Simulation summary

When argon trapped by the tungsten vacancy in cubic WN (Pm-3m) (Ar next to 3 W and 7 N, host N displaced off the lattice sites) is calculated with DFT (r2SCAN) (remark: not checked against measurements; the lowest interstitial has a host atom off its site, which may take a high barrier to reach; in the undisturbed crystal it would dissolve less, bind to vacancies much more strongly and perhaps move faster; the small cell strains the interstitial, raising its energy), the binding energy Eb between the vacancy and the Ar interstitial (zero-point vibrations omitted, positive if binding is favourable) is 5.79 eV and the vacancy trapping energy of interstitial argon with zero-point correction (positive when trapping is favorable) is 5.79 eV.
We ran DFT (r2SCAN) on argon trapped by the nitrogen vacancy in hexagonal TaN (P-62m) (Ar next to 5 Ta and 4 N) (remark: not checked against measurements; the small cell strains the interstitial, raising its energy) and found that its binding energy Eb between the vacancy and the Ar interstitial (zero-point vibrations omitted, positive if binding is favourable) is 2.14 eV and its vacancy trapping energy of interstitial argon with zero-point correction (positive when trapping is favorable) is 2.16 eV.
When argon trapped by the scandium vacancy in cubic AlSc (Pm-3m) (Ar next to 8 Al and 6 Sc) is calculated with PBEsol on rescaled r²SCAN geometries (remark: not checked against measurements), the binding energy Eb between the vacancy and the Ar interstitial (zero-point vibrations omitted, positive if binding is favourable) is 3.51 eV and the zero-point-corrected vacancy binding energy E_bind of interstitial Ar (ZPE from r2SCAN, positive when binding is favorable) is 3.53 eV.